DFT results

TbNi2Ge2 (terbium nickel germanide) (space group I4/mmm), (1 1 6)-oriented surface, spin-restricted by r²SCAN -> surface energy σ 1.40 J m⁻²
alpha-CdSO4 (0 1 1) by r²SCAN+rVV10 -> surface energy σ 0.50 J m⁻²